First-principles data

adsorbed C2 on the Si-terminated (10-12) surface of NbSi$_2$ at a preadsorbed Si coverage of 11.7 atoms nm⁻² (1.53 nm² surface supercell) was studied in r²SCAN+rVV10//rev-vdW-DF2 (remark: the same calculation in rev-vdW-DF2 missed its lab check on clean surfaces; the surface itself rearranges; the layer rearranges into a lower form than its reference), where its reaction energy of formation from gaseous CH$_4$ and gaseous H$_2$ equals 4.16 eV and its change in adsorbate binding energy from the clean surface (positive = weakened, negative = strengthened) equals 0.53 eV.
gaseous BCl2(NMe2) (name: dichloro(dimethylamino)borane) was studied in binary-encounter-Bethe (BEB) theory on G0W0 levels//ωB97X-D3(BJ) (remark: not checked against measurements), where its electron energy at the ionization cross section maximum equals 72 eV.
An Al atom (bonded to 4 N at 1.80 to 1.95 Å; 3.7 Å from the defect's centre; 1.4 Å into the Al0.25Ga0.75N from the interface at the N face (000-1) of Al0.25Ga0.75N) at interstitial H (charge -1; 4.6 Å into the Al0.25Ga0.75N from the interface at the N face (000-1) of Al0.25Ga0.75N) in a stack of Si3N4 on the polar faces of Al0.25Ga0.75N was studied in HSE06 ΔSCF (remark: atoms' shifts narrowly missed their lab check; one small model of the interface; the frozen core made Al's shifts 12% off in test molecules), where its ΔBE(Al 2p) vs. the interior average of defect-free Al$_{0.25}$Ga$_{0.75}$N equals -0.61 eV.
N on Si's site with added H near the interface of nitrided SiO2 on Si(001) (d$_{int}$ = 7.6 Å (in Si, from interface #1)) was studied in TASK (remark: one site in one model; shallow levels aren't counted; the passivant doesn't stay bonded at the defect), where its stable charge state throughout the Si band gap equals 0.00 e.
Within r2SCAN, antipolar orthorhombic (Pbca) Hf0.5Zr0.5O2 with Sr on 3.12% of the cation sites and compensating vacancies on 1.56% of the O sites (clamped to the polar phase's (111) plane at -1% biaxial strain, in its own lowest orientation, one quasi-random Zr16Hf15SrO63 cell) (remark: not checked against measurements) is found to have a pseudocubic short-axis length of 5.025 angstrom, a median of the three pseudocubic lattice parameters of 5.092 angstrom and a length of the longest pseudocubic cell edge of 5.249 angstrom.
Within HSE06 on r²SCAN+rVV10 geometries, Hf$_{0.5}$Zr$_{0.5}$O$_2$, polar orthorhombic phase (Pca21) ((011) film with ε$_{xx}$ = ε$_{yy}$ = +3% in the film plane, one Hf$_{16}$Zr$_{16}$O$_{64}$ SQS supercell, homogeneous reversal via space group Pbcm, O atoms traversing the cation planes) (remark: not checked against measurements) is found to have a switching barrier E$_b$ of 182.1 meV per formula unit.
Ru on a Ni site at the Σ5 (210)[001] symmetric tilt grain boundary of CaF2-type NiSi$_2$ (site of lowest segregation energy, one solute atom per 1.30 nm²) was studied in r2SCAN, where its closest Ru-Si separation at the solute atom equals 2.38 angstrom, its Bader charge of the Ru solute equals -0.94 e and its atomic volume of the Ru solute (Voronoi) equals 13.4 Å³.
Within r²SCAN+rVV10, S adsorbed on clean W(110), coverage 10.6 nm⁻² (surface unit cell of 0.85 nm²) (remark: from a provisional projection) is found to have a ⟨ICOHP⟩ of intact W–W back bonds, before modification, surface W sites taking up 2 added S of -2.60 eV and a mean ICOHP per intact W–W back bond in the modified surface, surface W carrying 2 added S of -2.43 eV.
The etch step (*N)2(*NH)SiF + HF(g) + HF(g) → (*N)2SiF2 + *NH2 + HF(g) (HF breaking the Si-N back bond (to *NH), with a second HF as the proton's relay) on amorphous Si$_3$N$_4$ slab bearing 4.3 NH$_2$ and 4.3 NH per square nanometer of surface (reacting Si: initial d(Si-F) = 1.61 Å, d(Si-N) = 1.70, 1.78, 1.82 Å, 1.70 Å bond broken, 1.16 nm² supercell) was studied in RPBE//r²SCAN+rVV10 (remark: not checked against measurements; its edge-sharing tetrahedra may be unusually reactive; one patch of a glass that a learned potential made; one site of one small amorphous model; the path runs on past a lower adduct; the surface is metastable, as it has a lower form), where its E(separated products) − E(separated reactants) equals 1.71 eV, its energy change on forming the adsorbed products from the separated reactants equals 1.39 eV and its energy required to desorb the volatile reaction product equals 0.32 eV.
Within HSE06 on r²SCAN geometries, Zr on Si's site at the perfect 60° dislocation in Si in Fd-3m (Burgers vector 1/2⟨110⟩, line along ⟨110⟩, glide plane (111), core structure: glide set, with a 5/7 ring and its core atoms paired along the line, one defect per 15.4 Å of line) (remark: not checked against measurements) is found to have an equilibrium charge state q at the dislocation core for E$_F$ = E$_{VBM}$ + E$_g$/2 of 0.00 e, an equilibrium charge state q in the bulk for E$_F$ = E$_{VBM}$ + E$_g$/2 of 0.00 e and a charge transition level ε(+1/0) at the dislocation core, relative to the bulk VBM of 0.41 eV.
Within LDA on r²SCAN+rVV10 geometries, a vacuum-separated HfO$_2$ (111) slab containing 6 cation planes and constructed from the non-centrosymmetric orthorhombic structure (space group Pca2_1) (polar c axis, 1×2 supercell, 2 OH⁻ adsorbed on the positive surface and as many H⁺ on the negative, 2 Al substituting for Hf and 1 O vacancy, all per 90 Å² cell, dopants in the central layers) (remark: not checked against measurements; sensitive to the arrangement of H; its sign can depend on which middle layer the dopants took) is found to have a ΔE$_{vac}$(doped) − ΔE$_{vac}$(undoped) with ΔE$_{vac}$ taken as positive minus negative polar face of 0.07 eV.
Within ωB97M-V//ωB97X-D3(BJ), the gas-phase reaction of Ta(N(CH$_3$)$_2$)5 with N$_2$H$_4$ to form Ta(N(CH$_3$)$_2$)4(NH$_2$NH) and HN(CH$_3$)$_2$ (remark: this method missed its lab check on activation energies) is found to have a 298 K activation enthalpy for the singlet channel measured from the separated-reactant asymptote of 17.6 kJ mol⁻¹.
The reaction N(g) → N(surface) on N adsorbed on clean Ir(100), coverage 0.9 nm⁻² (surface unit cell of 1.18 nm²) was studied in RPBE//r²SCAN+rVV10 (remark: r2SCAN+rVV10 missed its lab check), where its average reaction energy from zero to this coverage equals -4.86 eV.
Within rev-vdW-DF2, the surface reaction hfac(ads) + H$_2$O$_2$(ads) → Hhfac(ads) + OOH(ads) on Cu(111) (Hhfac: hexafluoroacetylacetone (enol), hfac: hexafluoroacetylacetonate) (remark: not checked against measurements) is found to have a reaction energy with each species adsorbed separately of 0.00 eV.
The reaction C2H5* → H* + C2H4(g) (β-hydride elimination; the group's β H atom goes to a surface As atom that is three or more bonds from its site) at two bonded surface atoms (In-C2H5 and bare As) on otherwise clean InAs(110) (1.57 nm² cell) was studied in r²SCAN+rVV10, where its zero-point vibrational correction to E$_a$, from the start of the path equals -0.19 eV.
Within r²SCAN+rVV10, the reaction Si-N + H2S → Si-SH + H-N of one molecule with one Si-N bond in a-SiOCN containing 11 at.% H (Si$_{40}$O$_{40}$N$_{18}$C$_{10}$H$_{14}$ cell) (for one 1.72 Å bond between the attacked Si (bound to 1 O, 3 N) and the leaving N (bound to 1 H, 2 Si, at 116° and 116° to the bond), selected for a low-energy transition state) (remark: the glass is a bond-switching model; the attacked bond doesn't fully break) is found to have a ZPE correction to the barrier measured from the separated reactants (free gas and empty glass) of 0.13 eV and a zero-point contribution to the energy of reaction (referenced to the isolated molecule and pristine glass) of 0.19 eV.
The rearranged defect that replaces one Ti with B in titanium disilicide (TiSi$_2$) in #63 was studied in r2SCAN (remark: not checked against measurements), where its ΔE$_f$ relative to the most stable B site (Ti-rich limit set by E$_f$ = 0 for a native defect) equals 4.25 eV, its ΔE$_f$ relative to the most stable B site (Si-rich limit set by E$_f$ = 0 for a native defect) equals 0.60 eV and its ΔE$_f$ relative to the most stable B site (midpoint chemical potentials) equals 2.43 eV.
Within ωB97X-D3(BJ), an intermediate of the gas-phase insertion BCl3 + GeH2 → BCl2GeH2Cl (singlet, with both the old and the new bonds, off the path) is found to have an entropy difference ΔS vs. free reactants (298 K, 1 bar) of -143.3 J/(mol K), a B–H distance for the extra bond between the two reactants of 1.31 angstrom, a Mayer bond order of the additional B–H bond between the two reactants of 0.57 and a total Hirshfeld charge of the reactant 1 fragment of -0.17 e.
The reaction PH2C(CH3)3(g) → PHC(CH3)3* + H* (dissociative adsorption) at the two atoms of one dimer (bare Ge and bare Ge) on bare Ge(001)-2×1 surface (surface cell area 2.56 nm²) was studied in transition-state theory on RPBE//r²SCAN+rVV10 (remark: r2SCAN+rVV10 missed its lab check on barriers), where its log10 of the rate constant in s⁻¹ from the adsorbed state at 300 °C equals 6.7, its log10 of the rate constant in s⁻¹ from the adsorbed state at 400 °C equals 7.6 and its log10 of the rate constant in s⁻¹ from the adsorbed state at 500 °C equals 8.3.
Within r2SCAN, an In atom (bonded to 5 O; 2.86 Å from the defect) at interstitial H (charge -1; as a hydroxyl; nearest metals Zn at 2.4 Å, In at 2.5 Å, Zn at 2.7 Å, In at 2.9 Å and In at 3.0 Å) in a-InGaZnO (In:Ga:Zn = 2:1:2) (remark: not checked against measurements; a learned potential made the glass; it may ionize in a larger cell; metals trap two of the electrons, and in HSE06 such forms are almost never as stable as charge +1; without the cell's charged background, about 0.2 eV higher per unit of positive charge; with the core hole its sign may differ) is found to have an In 1s binding energy shift without final-state effects, relative to the In average in the defect-free film of 0.10 eV and an initial-state indium 1s core-electron binding energy minus that of the same atom without the defect of 0.26 eV.
One impact of a neutral 25 eV Xe atom on amorphous SiO$_2$ grafted with 4.1 Si-CH$_3$ per nm² (normally incident, straight-line path 0.98 Å from one H at a height of 1.2 Å above the top and 1.54 Å from a second H at a height of 1.4 Å above the top, T$_s$ = 0 K, depth positive into the host from its highest atom, negative above) was studied in r²SCAN molecular dynamics (remark: one trajectory, not a mean; a learned potential made the glass), where its distance of the incident particle from the nearest target atom 1.3 fs into the simulation equals 3.34 angstrom, its distance of the incident particle from the nearest target atom 11.8 fs into the simulation equals 2.75 angstrom, its distance of the incident particle from the nearest target atom 22.3 fs into the simulation equals 2.33 angstrom, its distance of the incident particle from the nearest target atom 34.3 fs into the simulation equals 2.21 angstrom, its distance of the incident particle from the nearest target atom 46.3 fs into the simulation equals 2.07 angstrom and its distance of the incident particle from the nearest target atom 61.3 fs into the simulation equals 2.10 angstrom.
Within ωB97M-V/C-PCM//B3LYP-D4, the aqueous cleavage of the Mo-N bond of MoO2(OH)-NHMoO2OH (a cluster model of the oxidised surface of a nitride of Mo) by H3PO4 (3 further explicit waters, etchant at 1 mol/L, a path on which the metal first binds the new group) (remark: this method missed its lab check; rough, as its top isn't a saddle; the metal has fewer neighbors than in many solids, so may react far more easily than its film; the metal may hold too few waters; ωB97M-V's barriers on metals are below measured ones; forms with a further bridge, which can be much lower, were left out) is found to have an overall free-energy barrier ΔG‡ (25 °C, largest climb from the reactants or any earlier minimum) of 33.5 kJ mol⁻¹ and a decadic logarithm of the Eyring–Polanyi rate per bond in s⁻¹ at 25 °C with etchant at 1 mol dm⁻³ of 6.9.
Within r²SCAN+rVV10 on r²SCAN geometries, In interstitial in a-Ta$_3$N$_5$ (total charge +3, sample mean over the set of cells) (remark: not checked against measurements; a learned potential made the glass; a lower path may be missing) is found to have a diffusion barrier for 10 Å of travel starting at the global-minimum site of 3.98 eV.
The band of the bend of OH bonded to two Al (2 modes per cell) at the reacting site before the step O-H* + O-Hf(OH)3* → (O)2Hf(OH)2* + H2O (earlier: HfCl4 binds at O-H and loses Cl as HCl, then H2O replaces the grafted group's Cl with OH, releasing HCl (three times)) on hydroxylated α-Al2O3(0001), with 15.3 bridging OH per nm² (1.4 nm² cell) was studied in PBEsol (remark: not checked against measurements; rough, from few k-points), where its in-plane IR intensity per cell (x + y) equals 560 km/mol.
W on C's site in C in Fd-3m (charge -1, spin 1/2, about D2d symmetry, nucleus: C with 3 C at 1.50 Å and 1 W at 1.86 Å, 1.86 Å from the atom with the most spin, mean of 4 alike) was studied in r²SCAN on HSE06 geometries, where its atomic spin population (Voronoi partitioning) equals 0.026 electrons.
Within HSE06 on r²SCAN geometries, an O atom (bonded to 4 In; 3.02 Å from the defect) at an O vacancy (charge +2; the missing O was bonded to 4 In; nearest metals In at 2.1 Å, In at 2.2 Å, In at 2.4 Å, In at 2.6 Å and In at 3.5 Å) in amorphous In-Ga oxide (In:Ga = 3:1) (remark: such values missed their lab check; a learned potential made the glass; the structure isn't a minimum in HSE06) is found to have a ¹⁷O NMR quadrupolar coupling parameter C_Q of -1.92 MHz.
wurtzite AlN with Mg on 16.7% of the cation sites and Si on 16.7% of the cation sites ((0001) film at -2% biaxial strain, one quasi-random Al32Mg8Si8N48 cell, uniform polarization reversal through the layered hexagonal structure) was studied in r²SCAN+rVV10 (remark: not checked against measurements), where its switching barrier E$_b$ equals 576.9 meV per formula unit, its end-point energy difference of the switching path (final minus initial) at fixed dopant arrangement equals 0.7 meV per formula unit and its P$_{sp}$ (half the switching charge along c) equals 144.2 μC cm⁻².
Within rev-vdW-DF2//r²SCAN+rVV10, the etch step *Ta + *OH + HF(g) + NH3(g) → *Ta-F + H2O(g) + NH3(g) (HF turning OH into H2O, with NH3 as the proton's relay) on amorphous Ta$_2$O$_5$ with a surface OH concentration of 4.7 × 10¹⁴ cm⁻² (at a site with one Ta that starts bonded to O at 1.88, O at 1.89, O at 1.90, O at 1.91 and O at 2.05 Å, 1.27 nm² cell) (remark: not checked against measurements; a higher saddle may lie on the way; one patch of a glass that a learned potential made; the saddle covers only a later part of the step; the saddle covers only part of the step; the surface is metastable, as it has a lower form) is found to have a reverse barrier from the adsorbed products of 0.04 eV.
Within HSE06, Re incorporated on the Si sublattice (ReSi) in zinc-blende SiGe (an ordered alloy, charge +1, spin 1, about Td symmetry, nucleus: Ge with 3 Si at 2.41 Å and 1 Re at 2.46 Å, 2.46 Å from the atom with the most spin, mean of 4 alike) (remark: a mean over unlike nuclei or directions; the isotropic part lacks core polarization) is found to have a ⁷³Ge isotropic HF parameter a of 12.6 MHz and a b(⁷³Ge) (hyperfine tensor with A∥ = a + 2b) of 1.15 MHz.
Within r²SCAN+rVV10 on rescaled PBEsol geometries, the (30-31) face of cobalt (Co) in #194 (unreconstructed stepped surface, (10-10) terraces with closely spaced top two planes, edge termination second lowest in PBEsol energy, with 6-fold coordinated Co as its least coordinated atom) (remark: not checked against measurements) is found to have a vacuum work function of 4.51 eV. When Co (hcp, P63/mmc) is measured, the work function is 5 eV.
Within HSE06 at r²SCAN's lattice, the S–H complex (S$_{As}$–H$_{i}$) in CuAu-I ordered InGaAs$_2$ in #115 (In and Ga in alternate (001) planes (the real alloy is mostly random), charge 0, Cs symmetry, local vibrational mode: the 2nd highest of 5, a bend or wag of H across its bond to Ga) is found to have a harmonic frequency calculated in the 64-atom host supercell with one k-point of 770 cm^-1.
Sb on Si's site near the interface of SiO2 on Si3N4 (1.3 Å into the amorphous SiO2 from interface 2, at a site bonded to 1 N + 3 O) was studied in TASK (remark: one site in one model; one charge is only metastable; the same calculation in HSE06 missed its lab check), where its defect level (+1/0) above E$_V$ of a-Si$_3$N$_4$ equals -0.37 eV.